GGA-PBEsol run on LuAuTe2 in R-3m finished: c13 = 39.92 GPa, c33 = 164.1 GPa, c44 = 1.85 GPa, isotropic Poisson ratio (VRH) = 0.415
GGA-PBEsol run on Nb3Mn2Fe in P4/mmm finished: c13 = 156.8 GPa, c33 = 378.8 GPa, c44 = 61.93 GPa, largest local spin magnetic moment μ_spin = 0.964 μ_B, isotropic Poisson ratio (VRH) = 0.345, isotropic aggregate V_P = 6.192 km s⁻¹
GGA-PBEsol run on In2SnS in R-3m finished: c13 = 44.47 GPa, c33 = 62.38 GPa, c44 = 21.34 GPa, isotropic Poisson ratio (VRH) = 0.411, isotropic aggregate V_P = 3.141 km s⁻¹, transverse sound velocity v_t of the polycrystalline aggregate = 1.218 km s⁻¹
GGA-PBEsol run on Nb2SiP in P4mm finished: c13 = 109.4 GPa, c33 = 362.0 GPa, c44 = 59.24 GPa, intraband plasma frequency ω_p (isotropic average) = 4.411 eV, ω_p (basal plane) = 5.036 eV, ħω_p,c = 2.766 eV